| crystal | system | method | remark | result |
|---|---|---|---|---|
| GeH3-H + H2O2 reaction (Ge–H oxidation, aqueous) | 3 further explicit waters, etchant at 1 mol/L, one-step oxidation | ωB97M-V/SMD//B3LYP-D4 | this method missed its lab check; probably too high, as this functional overestimates saddles with a long O-O bond | activation free energy ΔG‡ with respect to the isolated reactants for Ge–H/O–O cleavage and Ge–O/H–O formation with 4 H transferred at 25 °C 170.2 kJ/mol |
| Ca on free-standing graphene with an O_4 divacancy (O substituting rim carbons) | at the transition state for passing through | r²SCAN+rVV10 | - | distance from the sheet's mid-plane 1.12 Å; electrons lost by Ca according to Bader charge analysis 1.62 e; shortest Ca-O distance 2.11 Å; shortest Ca-C distance 2.71 Å; deformation energy, E_def, of the 2D sheet 2.12 eV |
| bare a-InGaZnO4 surface | surface Ga atom (bonded to 3 O, and to C of the adsorbate; 1.5 Å below the adsorbate-free surface's top heavy atom) beside reacted GaMe3 (split into C2H6Ga (on O) and CH3 (on Ga)), coverage 0.86 per nm² | r²SCAN ΔSCF on r²SCAN+rVV10 geometries | its lab check passed, but had no case like this; one small patch, and a learned potential made the glass; other products may be lower | EB(Ga 2p3/2) − EB(substrate Ga 2p3/2) -0.67 eV; initial-state part of BE(Ga 2p3/2) − BE(substrate Ga 2p3/2) -0.77 eV; Ga 2p3/2 XPS shift due to final-state effects, measured from the substrate's own peak 0.10 eV |
| α-CaF2 | interstitial oxygen atom (O(i)) | HSE | a lower state may be missing; the carriers may be the host's own; a charge may not be stable; this method missed its lab check | highest stable charge state 2 e |